{"compound": "Mg6Ga5N (magnesium gallium nitride)", "space_group": "R-3c", "method": "r2SCAN+SOC", "mean density of states in a window of roughly ±0.4 eV centred on EF [states/eV per atom]": 0.253}
{"compound": "Nb2Na2Se3S(11-20) slab", "space_group": "P3m1", "system": "5.2 Å thick film", "method": "WC", "ionization potential [eV]": 4.27}
{"compound": "TaAs (tantalum arsenide)", "space_group": "I41md", "system": "In_Ta, 1 out of 18", "method": "r2SCAN", "unit-cell parameter a [Å]": 3.461, "unit cell dimension c [Å]": 11.75, "⟨d⟩ from the doped site to its 6 NNs [Å]": 2.727, "volume change per atom [%]": 1.341}
{"compound": "Sn2GeSi", "space_group": "Cm", "system": "neutral O interstitial, 24-atom cell, from the pure elements", "method": "r2SCAN", "formation enthalpy [eV]": -2.32}
{"compound": "InAl2As3", "space_group": "Pmn21", "system": "(100) surface, 12.3 Å film", "method": "PBEsol", "E_surf [J/m2]": 0.69}
{"compound": "Nb3W intermetallic", "space_group": "R-3m", "system": "neutral V_W, 32 atoms per supercell", "method": "LDA", "mean density of states in a window of roughly ±0.4 eV centred on EF [states/eV per atom]": 1.129}
{"compound": "Ag2CuAl", "space_group": "P4mm", "system": "Sn substituting for Al, 1 in 8", "method": "r2SCAN", "unit-cell parameter a [Å]": 3.002, "unit cell dimension c [Å]": 6.852, "⟨d⟩ from the doped site to its 13 NNs [Å]": 2.864, "volume change per atom [%]": 2.116}
{"compound": "TaO2 (tantalum oxide)", "space_group": "P21/c", "system": "(010)-oriented surface, 7.2 Å thick film", "method": "HSE06", "E_surf [J/m2]": 1.21}
{"compound": "KMnSb", "space_group": "P4/nmm", "method": "SCAN+rVV10", "remark": "not the ground state", "total magnetic moment per atom [Bohr magnetons per atom]": 1.54}
{"compound": "Zr4N3", "space_group": "P-1", "system": "Hf substituting for Zr (5-fold site), 1 in 16", "method": "WC", "mean density of states in a window of roughly ±0.4 eV centred on EF [states/eV per atom]": 0.377}
{"compound": "TaNbWMo intermetallic", "space_group": "P4mm", "method": "LDA", "remark": "doubtful: it includes the strain energy of another functional's geometry", "ΔHf [eV/atom]": -0.11}
{"compound": "CsUTiTe5 (cesium uranium titanium telluride)", "space_group": "Pmma", "method": "PBEsol", "average volume per atom [Å³/atom]": 31.9}